compound	case	method	result
gaseous AsMe2(NMe2)	-	PBE0-D3(BJ)	shortest As-C distance (centre to ligand) 1.956 Å; longest As-C distance (centre to ligand) 1.970 Å; As-N distance (centre to ligand) 1.858 Å; intrinsic atomic orbital charge on the central As 0.69 e; Bader charge on the central As 1.11 e
gaseous As(CF3)3⁻	doublet, anion of: tris(trifluoromethyl)arsine	ωB97X-D3(BJ)	shortest As-C distance (center to ligand) 2.012 Å; longest As-C distance (center to ligand) 2.173 Å; smallest C-As-C angle 88 degrees; largest C-As-C angle 144 degrees
gaseous AsMe2(iPr)	name: isopropyldimethylarsine	ωB97X-D3(BJ)	shortest As-C distance (center to ligand) 1.958 Å; longest As-C distance (center to ligand) 1.972 Å; smallest C-As-C angle 96 degrees; largest C-As-C angle 98 degrees
gaseous AsMe2Et	-	PBE0-D3(BJ)	shortest As-C distance (centre to ligand) 1.963 Å; longest As-C distance (centre to ligand) 1.972 Å; intrinsic atomic orbital charge on the central As 0.54 e; Bader charge on the central As 0.89 e
gaseous As(iPr)3	-	PBE0-D3(BJ)	shortest As-C distance (centre to ligand) 1.991 Å; longest As-C distance (centre to ligand) 2.002 Å; intrinsic atomic orbital charge on the central As 0.45 e; Bader charge on the central As 0.80 e